Calculated properties

Within r2SCAN, ZnFeO2 (P4/mmm) is found to have a D(E_F) of 0.599 states/eV per atom, a mean Fermi velocity ⟨v_F⟩ of 2.123 10⁵ m/s, a spin polarization around the Fermi energy of -97.83 % and a highest spin magnetic moment among all atomic sites of 3.498 Bohr magnetons.
Within PET-MAD-S 1.6 (machine-learned potential), HfTaN2 (P4/nmm, no. 129) (remark: without LO-TO splitting) is found to have an ω_max(Γ) of 571 1/cm.
Within GFN1-xTB (tight binding), InGaPAs (R3m, no. 160) (ε_biax = +0.75% in the (0001) plane) is found to have an elastic strain energy of 0.972 meV/atom and an average in-plane stress (tensile positive) of 0.845 GPa.
SrCu2O3 (Cmmm, no. 65) (-3.6% biaxial strain in (010), no Poisson relaxation) was studied in PBEsol, where its N(E) within ~0.2 eV of E_F equals 0.314 states/eV per atom, its elastic strain energy equals 29.94 meV/atom and its average in-plane stress (tensile positive) equals -10.33 GPa.